Computed values

crystal; space group; system; theory; remark; result
monoclinic Ga₂O₃; -; W incorporated on the Ga sublattice, octahedral Ga site, charge state +2, 1 unpaired electron; r2SCAN meta-GGA; -; "interatomic distance r between W and its 5th–6th closest O atoms 2.08 Å; bond-stretching force constant k between W and its 5th through 6th closest O atoms 5.3 eV/Å²"
amorphous indium-gallium oxide (3:1 In:Ga); -; "O atom (bonded to 3 In and 1 Ga; 2.64 Å from the defect) at two interstitial H from a split H2 (charge 0; as one H on metal and a hydroxyl; the metals nearest to either H are In at 1.9 Å, In at 2.4 Å, Ga at 2.4 Å, In at 2.5 Å and In at 2.9 Å)"; r2SCAN meta-GGA; "such values missed their lab check; a learned potential made the glass"; "¹⁷O quadrupole coupling constant (C_Q) -2.72 MHz; EFG tensor asymmetry 0.74"
sublimation 1/2 In2(tBu)4(C2H6NO)2(s) → InC10H24NO(g) (C2H6NO has SMILES CN(C)[O-]); -; molecular crystal, space group P1̄, Z = 2 in the primitive cell, hypothetical structure based on the Ga analogue; rev-vdW-DF2; "this method missed its lab check on differences between like compounds; the real compound may be bridged, and far less volatile; this functional's sublimation energies depend on the pseudopotentials"; "electronic sublimation energy (no vibrational corrections) 146.7 kJ/mol; Δ_subH at 298 K (approximated by static Δ_subE − 2RT) 141.7 kJ/mol"
surface reaction Al(C₂H₅)₃I* → Al(C₂H₅)₂I* + C₂H₅* on θ-phase CuAl₂(101) (Al/Cu termination); -; -; r²SCAN+rVV10//rev-vdW-DF2; "the same calculation in rev-vdW-DF2 missed its lab check; the surface itself rearranges; the barrier may be too low, as DFT didn't follow the whole path"; activation energy (E_a) relative to the adsorbed reactant state 0.57 eV
anatase TiO₂ (I41/amd) with a 1.56% Cl fraction on the O sublattice (9.1×10²⁰ cm⁻³); -; dopants neutral and periodically arranged, cell fixed at undoped r2SCAN, Wyckoff site symmetry m, no SOC; r2SCAN meta-GGA; "the same calculation in HSE06 missed its lab check; another form is close in energy, and other methods may prefer it"; "Fermi level position with respect to the valence band edge (E_F − E_v) 2.952 eV; optical effective mass of the conduction electrons 0.940 mₑ; ω_p (unscreened) 1.16 eV"
initially bare β-Si3N4(10-10), then modified (added HF: 6.8 per nm²); -; recoil ejection of SiF2 from the surface, recoil group: whole SiF₂, direction: outward normal, Si-N bonds to surface: 2, depth of group's Si below highest atom: 2.26 Å, cell: 1.32 nm², temperature: 0 K; r²SCAN molecular dynamics; "not checked against measurements; the threshold for a recoil of one of its atoms alone could be quite different"; "recoil energy threshold 13.2 eV; threshold recoil energy divided by the unrelaxed removal energy 1.62"
OH-terminated α-cristobalite SiO₂(101) bearing 4.9 single Si–OH groups per square nanometer; -; "C atom (in C5H14OSbSiTe; bonded to 3 H and Si; one of 3 alike) of the adsorbed product of the step O-Sb(OEt)2* + Te(SiMe3)2 → O-Sb(OEt)(Te(SiMe3))* + SiMe3(OEt) (earlier: Sb(OEt)3 binds at O-H and loses OEt as EtOH), adsorbed at a surface density of 0.61 × 10¹⁴ per cm²"; HSE06 ΔSCF on r²SCAN+rVV10 geometries; "not checked against measurements; the product may have lower forms; less sure, as electrons probably drifted into a level that the hole pulls down"; core-level C 1s binding-energy shift (relative to C bonded to 3 H and Si in gaseous Te(SiMe3)2) -0.01 eV
α-GaN; -; defect pair of a F interstitial defect and B incorporated on the Ga sublattice, charge 0, spin 1/2, about Cs symmetry, nucleus: Ga with 4 N at 1.90 to 1.94 Å, 1.9 Å from the atom with the most spin, mean of 2 alike; DD-PBE0 on HSE06 geometries; the isotropic part lacks core polarization; "isotropic hyperfine parameter a(⁶⁹Ga) -54.8 MHz; b(⁶⁹Ga) (axial hf term, A∥ = a + 2b) 0.91 MHz"
Si₃N₄ on (111) silicon; -; "N atom (bonded to 1 H at 1.04 Å and 3 Si at 1.79 to 1.90 Å; 5.2 Å from the defect's centre; 1.6 Å into the amorphous Si3N4 from the interface) at an N vacancy (charge +1; 1.2 Å into the amorphous Si3N4 from the interface) in a stack"; PBEsol ΔSCF on HSE06 geometries; "atoms' shifts narrowly missed their lab check; one small model of the interface; atoms move off their sites"; "N 1s chemical shift from the average binding energy in the bulk-like region of the amorphous Si₃N₄ in the absence of the defect 1.94 eV; initial-state (IS) core-level shift ΔE_IS of N 1s, with the mean binding energy inside the defect-free amorphous Si₃N₄ taken as zero 2.13 eV; core-hole relaxation contribution to the N 1s chemical shift vs. the defect-free a-Si₃N₄ interior average -0.19 eV"
gaseous Si(OMe)3(dmae)⁺; -; doublet, cation of: (2-dimethylaminoethoxy)trimethoxysilane; ωB97X-D3(BJ); -; maximum O-Si-O angle 115 °
wurtzite AlN; P6₃mc; defect pair of interstitial N and Zr incorporated on the Al sublattice, charge -1, spin 1/2, about C1 symmetry, nucleus: Zr with 5 N at 2.04 to 2.13 Å, part of the defect, 2.04 Å from the atom with the most spin; DD-PBE0 on HSE06 geometries; "this charge is never the stable one; the isotropic part lacks core polarization"; anisotropic component (A∥ − A_iso)/2 of the ⁹¹Zr hyperfine tensor 1.41 MHz
amorphous InGaZnO₄ generated with a cooling rate of 3 K/ps; -; "O atom (neighbours Ga at 1.96 Å (which has 4 O), In at 2.09 Å (5 O), In at 2.17 Å (5 O), Zn at 2.25 Å (5 O); 1.8 Å from the defect) at an O vacancy (charge +2; the missing O was bonded to 2 In and 1 Ga; nearest metals In at 2.0 Å, Ga at 2.1 Å, Ga at 2.5 Å, In at 2.7 Å and Ga at 3.3 Å)"; r2SCAN meta-GGA; "not checked against measurements; a learned potential made the glass; without the cell's charged background, about 0.2 eV higher per unit of positive charge; with the core hole its sign may differ"; "O 1s binding energy shift in the initial-state approximation, relative to the O mean in the pristine film 0.66 eV; initial-state O 1s core-level binding energy shift relative to the same atom in the defect-free structure 0.89 eV"